First-principles data

We ran r2SCAN+rVV10 on a surface Zn atom (bonded to 5 O; 1.1 Å below the adsorbate-free surface's top heavy atom; one of 2 alike) beside intact adsorbed SiMe3(NMe2) on hydroxylated wurtzite ZnO(0001), with 5.6 bridging OH per nm² (coverage 0.92 per nm²) (remark: the slab has an unscreened polarization field; a bond of the surface opens) and found that its distance from Zn to its nearest bonded O neighbour is 2.03 angstrom and its distance from Zn to its farthest bonded O neighbor is 2.17 angstrom.
We ran r2SCAN+rVV10 on a surface Zn atom (bonded to 4 O; 2.6 Å below the adsorbate-free surface's top heavy atom) beside reacted Zr(NEtMe)4 (turned into C12H33N4Zr (with H from the slab, on Ga and O)) on amorphous InGaZnO4 with 6.9 OH per nm² (coverage 0.43 per nm²) (remark: one small patch, and a learned potential made the glass; the surface is metastable, as it has a lower form; other products may be lower) and found that its distance from Zn to its nearest bonded O neighbour is 1.90 angstrom and its distance from Zn to its farthest bonded O neighbor is 2.08 angstrom.